CoCu (P3m1), Fe substituting for Co (site 4 of 4), 25% Fe doping / optB86b-vdW / electronic density of states near the Fermi level (within about 0.4 eV): 0.834 states/eV per atom / electron spin polarization in an energy window around E_F: -29.97 % / net μ_spin per cell: 6.827 Bohr magnetons / highest spin moment of any atom: 2.210 Bohr magnetons
Ta7Mo (P-1), neutral Ta-on-Mo antisite, 32-atom cell / r2SCAN meta-GGA / electronic density of states near the Fermi level (within about 0.4 eV): 1.174 states/eV per atom
ZrIr2In (I4/mmm), Sn substituting for In, 1 in 8 / r2SCAN+SOC / electronic density of states near the Fermi level (within about 0.4 eV): 0.262 states/eV per atom
Zr4FeCo (I422) / BEEF-vdW / electronic density of states near the Fermi level (within about 0.4 eV): 1.087 states/eV per atom
BaLaPd2Ga2 (P-3m1) / DFT (PBEsol) / electronic density of states near the Fermi level (within about 0.4 eV): 0.778 states/eV per atom
ScZn2 (P63/mmc) / optPBE-vdW / electronic density of states near the Fermi level (within about 0.4 eV): 0.874 states/eV per atom
ordered MoVS3.5Se0.5 (P3m1), neutral Mo monovacancy (site 2 of 2), 36-atom simulation cell / rVV10 / electronic density of states near the Fermi level (within about 0.4 eV): 0.301 states/eV per atom / electron spin polarization in an energy window around E_F: -27.96 % / net μ_spin per cell: 5.249 Bohr magnetons / highest spin moment of any atom: 0.796 Bohr magnetons
La14InSn (P4/mmm), neutral La monovacancy (site 2 of 5), 32-atom simulation cell / TM / electronic density of states near the Fermi level (within about 0.4 eV): 1.447 states/eV per atom
Sr2IrO4 (I4/mmm) / DFT-LDA / electronic density of states near the Fermi level (within about 0.4 eV): 0.446 states/eV per atom
WSe6ICl6 (P-1), S substituting for Se (site 3 of 3), site fraction 1/12 / SOGGA / electronic density of states near the Fermi level (within about 0.4 eV): 0.555 states/eV per atom
Ba3ZrRu2O9 (P63/mmc), Sb substituting for Ru, site fraction 1/4 / SOGGA / electronic density of states near the Fermi level (within about 0.4 eV): 0.417 states/eV per atom
V2W (I4/mmm) / r2SCAN+D3(BJ)-ATM / electronic density of states near the Fermi level (within about 0.4 eV): 1.159 states/eV per atom
rhombohedral perovskite LaCuO3, Mn substituting for Cu, site fraction 1/8 / DFT (PBEsol) / electronic density of states near the Fermi level (within about 0.4 eV): 0.283 states/eV per atom / electron spin polarization in an energy window around E_F: 6.01 % / net μ_spin per cell: 3.702 Bohr magnetons / highest spin moment of any atom: 2.446 Bohr magnetons
AuCuSn2 (P3m1), Cd substituting for Sn (site 1 of 8), site fraction 1/24 / HSE06 hybrid DFT / electronic density of states near the Fermi level (within about 0.4 eV): 0.299 states/eV per atom
BaNb4O6 (P4/mmm) / DFT-LDA / electronic density of states near the Fermi level (within about 0.4 eV): 0.283 states/eV per atom
FeAl2 (Fd-3m), neutral Fe monovacancy, 24-atom simulation cell / HSE06 hybrid DFT / electronic density of states near the Fermi level (within about 0.4 eV): 0.296 states/eV per atom / electron spin polarization in an energy window around E_F: -14.41 % / net μ_spin per cell: 10.49 Bohr magnetons / highest spin moment of any atom: 2.570 Bohr magnetons